First-principles data

crystal; space group; system; theory; remark; result; experiment
VNbN2; Pmm2; +1.5% biaxial strain in the (001) plane; DFT-r2SCAN; -; average volume per atom 9.9 Å³ per atom; -
RbNaSe; Cmcm; -; MACE-MPA-0 (machine-learned potential); -; min. optical phonon freq. at Γ (imag. as negative) -51.26 cm-1; -
zinc-blende CdS; F-43m; -0.5% biaxial strain in the (001) plane; DFT-PBE; doubtful; "average electronic part of the relative permittivity 6.248; n_∞ (orientational average) 2.500"; "unstrained CdS (hawleyite, F-43m): refractive index = 2.5 (at 589 nm); unstrained CdS (zincblende, F-43m): electronic permittivity = 5.27"
SnTiPb2O6; Pmm2; +5.4% shear strain between [010] and [001]; DFT-r2SCAN; -; m_e* 0.61 m₀; -